First-principles data

We ran r2SCAN on a neutral Sn vacancy (V_Sn) in stannite-type silver zinc tin sulfide (Sn-rich chemical potentials) (remark: ends as Zn on Sn's site beside a vacancy of Zn) and found that its defect formation enthalpy ΔH_f is 4.2 eV.